HSE06 on r²SCAN+rVV10 geometries run on non-polar orthorhombic (Pbcn) Hf0.5Zr0.5O2 with Y on 6.25% of the cation sites and Ta on 6.25% of the cation sites, clamped to the polar phase's (001) plane at 0% biaxial strain, in its own lowest orientation, one quasi-random Hf14Zr14Y2Ta2O64 cell (remark: not checked against measurements) finished: calculated band gap (counting any defect levels) = 5.8 eV
HSE06 on r²SCAN+rVV10 geometries run on polar orthorhombic (Pca21) HfO2 with Tm on 12.5% of the cation sites and compensating vacancies on 3.12% of the O sites, stress-free boundary conditions, one quasirandom Hf28Tm4O62 simulation cell, whole-cell polarization switching that swaps polar and spacer layers (remark: 4f levels left out) finished: calculated band gap (at the transition state) = 5.6 eV
HSE06 on r²SCAN+rVV10 geometries run on zinc- and tungsten-codoped wurtzite GaN, with 12.5% and 4.17% of cation sites occupied, respectively, σ = 0, Ga40Zn6W2N48 SQS (one configuration), lowest path found for P reversal of 48 f.u., no constraint on the path finished: calculated band gap (at the transition state) = 2.2 eV
HSE06 on r²SCAN+rVV10 geometries run on Pca2₁ ZrO2 with an uncompensated oxygen-vacancy concentration of 1.56% of the O sublattice, (111) film at 0% biaxial strain, Zr32O63 cell, lowest unconstrained path found for polarization reversal in 32 formula units finished: calculated band gap (at the transition state) = 2.2 eV
r²SCAN run on Nd-doped tetragonal (P42/nmc) ZrO2 with Nd on 6.25% of cation sites and compensating vacancies on 1.56% of O sites, Zr30Nd2O63 SQS supercell, one configuration, matched to the polar phase's (001) plane at 0% biaxial strain, own lowest-energy orientation (remark: not checked against measurements; 4f levels left out) finished: calculated band gap (counting any defect levels) = 4.5 eV
HSE06 run on ZrO2 (polar orthorhombic, No. 29) doped with Y on 3.12% of cation sites and Cl on 1.56% of anion sites, zero stress, one Zr31YO63Cl special quasirandom structure (SQS) (remark: not checked against measurements) finished: calculated band gap (counting any defect levels) = 5.4 eV
r²SCAN run on Zn- and W-codoped o-ZrO2 (Pca2₁), Zn at 6.25% and W at 6.25% of the cation sublattice, zero stress, one Zr28Zn2W2O64 special quasirandom structure (SQS) (remark: not checked against measurements) finished: calculated band gap (counting any defect levels) = 3.0 eV
LDA run on bilayer of GaSe-type Ga2SSe (S-Ga-Ga-Se from the bottom) on PtSe2 in AbC AbbA stacking, stacking order: bottom → top, anions: uppercase, in-plane lattices: strained to match (remark: not checked against measurements) finished: calculated band gap = 1.1 eV
HSE06 on r²SCAN+rVV10 geometries run on Y- and Mo-codoped o-ZrO2 (Pca2₁), Y at 6.25% and Mo at 3.12% of the cation sublattice, stress-free boundary conditions, one quasirandom Zr29Y2MoO64 simulation cell, whole-cell polarization switching that swaps polar and spacer layers finished: calculated band gap (at the transition state) = 3.4 eV
HSE06 on r²SCAN+rVV10 geometries run on polar orthorhombic (Pca21) Hf0.75Zr0.25O2 with Ge on 6.25% of the cation sites, stress-free, one quasi-random Hf23Zr7Ge2O64 cell (remark: not checked against measurements) finished: calculated band gap (counting any defect levels) = 5.6 eV
LDA run on planar-constrained layered hexagonal phase of AlN with 2.08% of the cations replaced by Ti and 2.08% of the anions by C, zero stress, one Al47TiCN47 special quasirandom structure (SQS) (remark: the same calculation in HSE06 missed its lab check) finished: calculated band gap (counting any defect levels) = 2.3 eV
r²SCAN run on rocksalt-structured AlN with 25% of its cation sites taken by Zn and 25% by Sn, zero stress, one Al24Zn12Sn12N48 special quasirandom structure (SQS) (remark: the same calculation in HSE06 missed its lab check) finished: calculated band gap (counting any defect levels) = 2.1 eV
r²SCAN+rVV10 run on Si,Sn co-doped antipolar orthorhombic Pbca ZrO2 with 6.25% Si and 6.25% Sn on the cation sites, zero stress, one Zr28Si2Sn2O64 special quasirandom structure (SQS) (remark: not checked against measurements) finished: calculated band gap (counting any defect levels) = 4.0 eV
r²SCAN run on magnesium- and zirconium-codoped wurtzite AlN, with 16.7% and 16.7% of cation sites occupied, respectively, (0001) film, equibiaxial strain +3%, one SQS realization, cell contents Al32Mg8Zr8N48 (remark: the same calculation in HSE06 missed its lab check) finished: calculated band gap (counting any defect levels) = 2.1 eV
HSE06 on r²SCAN+rVV10 geometries run on HfO2 + 3.12 at.% Be (cation basis), orthorhombic Pbca, antipolar, with 1.56% of O sites empty to balance the dopant charge, Hf31BeO63 SQS supercell, one configuration, matched to the polar phase's (111) plane at 0% biaxial strain, own lowest-energy orientation (remark: not checked against measurements) finished: calculated band gap (counting any defect levels) = 5.3 eV
HSE06 on r²SCAN+rVV10 geometries run on Hf0.5Zr0.5O2 (polar orthorhombic, No. 29) doped with Y on 3.12% of cation sites and F on 1.56% of anion sites, zero stress, single Zr16Hf15YO63F SQS, homogeneous polarization switching via Pbcm, O ions crossing the cation planes finished: calculated band gap (at the transition state) = 5.7 eV
r²SCAN run on polar orthorhombic (Pca21) HfO2 with Gd on 12.5% of the cation sites and compensating vacancies on 3.12% of the O sites, (111) film, equibiaxial strain 0%, one SQS realization, cell contents Hf28Gd4O62 (remark: not checked against measurements; 4f levels left out) finished: calculated band gap (counting any defect levels) = 4.3 eV
rev-vdW-DF2 with spin-orbit coupling run on PtSSe stacked AbC BaC on a ZrS2 layer, its S side down and Se side up (S-Pt-Se), stacking order: bottom → top, anions: uppercase, in-plane lattices: strained to match (remark: not checked against measurements) finished: calculated band gap = 0.5 eV
HSE06 on r²SCAN+rVV10 geometries run on layered hexagonal (held flat) GaN with Lu on 33.3% of the cation sites, clamped to the wurtzite phase's (0001) plane at -2% biaxial strain, one quasi-random Ga32Lu16N48 cell (remark: this method missed its lab check) finished: calculated band gap (counting any defect levels) = 2.7 eV
LDA run on ZrO2 + 6.25 at.% Lu (cation basis), orthorhombic Pbca, antipolar, with 1.56% of O sites empty to balance the dopant charge, Zr30Lu2O63 SQS supercell, one configuration, matched to the polar phase's (001) plane at -2% biaxial strain, own lowest-energy orientation (remark: not checked against measurements) finished: calculated band gap (counting any defect levels) = 3.4 eV
DD-PBE0 on r²SCAN+rVV10 geometries run on perovskite BaTiO3 with 1 La_Ba and 1 Na_Ba substitutions in 8 formula units, lowest-energy configuration found, relaxed to zero stress, space group Cm (remark: not checked against measurements) finished: calculated band gap = 3.7 eV
HSE06 on r²SCAN+rVV10 geometries run on α-PbO2-type TiO2 with 1 Bi for Ti and 1 F for O in 16 formula units, lowest arrangement found, stress-free, space group P1 (remark: not checked against measurements; the α-PbO2-type cell's phonons weren't tested) finished: calculated band gap = 3.0 eV
HSE06 on r²SCAN+rVV10 geometries run on perovskite BaZrO3 with 2 substitutional Nb_Zr and 1 V_Ba in 8 formula units, most stable ordering identified (R-3m), optimized at zero stress (remark: not checked against measurements) finished: calculated band gap = 4.2 eV
HSE06 on r²SCAN+rVV10 geometries run on zinc blende AlN with Be on 4.17% of the cation sites and Ti on 4.17% of the cation sites, stress-free, one quasi-random Al44Be2Ti2N48 cell (remark: this method missed its lab check) finished: calculated band gap (counting any defect levels) = 3.8 eV
r²SCAN+rVV10 run on P21/c ZrO2 with 12.5% of the cations replaced by Gd, charge-balanced by O vacancies at 3.12% site concentration, Zr28Gd4O62 SQS supercell, one configuration, matched to the polar phase's (001) plane at +2% biaxial strain, own lowest-energy orientation (remark: not checked against measurements; 4f levels left out) finished: calculated band gap (counting any defect levels) = 4.0 eV
HSE06 on r²SCAN+rVV10 geometries run on polar orthorhombic (Pca21) ZrO2 with Ga on 6.25% of the cation sites and compensating vacancies on 1.56% of the O sites, Zr30Ga2O63 SQS supercell, one configuration, matched to the polar phase's (001) plane at -3% biaxial strain, own lowest-energy orientation (remark: not checked against measurements) finished: calculated band gap (counting any defect levels) = 5.1 eV
r²SCAN+rVV10 run on a bilayer of α-In2Se3-type In2Te3 (fourfold side up) on α-In2Se3-type In2Te3 (fourfold side down) in AbBcA BcAaB stacking, sites lettered from the bottom, anions in capitals (remark: not checked against measurements; a layer's own planes slip at some shifts, so it may keep its form only by symmetry) finished: calculated band gap = 0.8 eV
HSE06 run on w-ZnO with 4.17% Ce and 4.17% compensating vacancies on the cation sublattice, zero stress, one Zn44Ce2O48 special quasirandom structure (SQS) (remark: this method missed its lab check) finished: calculated band gap (counting any defect levels) = 2.7 eV
rev-vdW-DF2 run on monolayer PtS2 on a polar monolayer of α-In2Se3-type Al2Te3, 2×2 on √3×√3 cells, rotated by 30°, the polar layer strained to fit, the polar layer's dipole towards PtS2, which lies on its fourfold side (remark: not checked against measurements; rough, as the gap is nearly or fully closed) finished: calculated band gap = 0.0 eV